Simulation summary

## isolated Kr⁰–In⁰ atom pair, energies in the center-of-mass system, collision at zero impact parameter, lowest state found
scalar-relativistic r2SCAN results
remark: not checked against measurements
distance of closest approach (at 1 eV): 2.486 Å
distance of closest approach (at 3 eV): 2.172 Å
distance of closest approach (at 10 eV): 1.820 Å
distance of closest approach (at 30 eV): 1.507 Å
distance of closest approach (at 100 eV): 1.181 Å
distance of closest approach (at 300 eV): 0.923 Å

## glassy SiO2, reaction Si-O + HCl → Si-Cl + H-O of one molecule with one Si-O bond, single reaction site picked for a low TS: breaking bond 1.63 Å, first shell of attacked Si 4 O, first shell of leaving O 2 Si, angle at leaving atom 122°
r2SCAN on r2SCAN+rVV10 geometries results
remark: not checked against measurements; a learned potential made the glass
energy of the molecule beside the bond before it reacts (relative to the free gas and the empty glass): -0.23 eV

## tetragonal TaAl3 [I4/mmm, tetragonal], off-stoichiometric, +0.2 at.% Ta, Strukturbericht D0_22
r2SCAN + dilute-defect thermodynamics results
remark: this method missed its lab check on diffusion in compounds
effective activation energy at 300 °C of diffusion by the Al vacancy, formation plus migration (along c): 2.70 eV
effective activation energy at 300 °C of diffusion by the Al antisite-vacancy pair, formation plus migration (along c): 12.02 eV
effective activation energy at 300 °C of diffusion by the Ta antisite-vacancy pair, formation plus migration (along c): 2.91 eV
effective activation energy at 300 °C of diffusion by the Al interstitial, formation plus migration (along c): 6.25 eV
effective activation energy at 300 °C of diffusion by the Ta interstitial, formation plus migration (along c): 6.90 eV

## substitutional Ru on the Al site at the 52.2° Σ75 (3 -4 0)/(2 -11 10) asymmetric grain boundary in CsCl-type RuAl, lowest-energy configuration found, 1.5 antisites/nm²
LAK + Landauer transport results
remark: the same calculation in r2SCAN missed its lab check on pure metals' clean boundaries; includes any change in the boundary's own structure; without spin, though a magnetic state lies lower
specific resistance added to the clean boundary's: 0.032 fΩ m²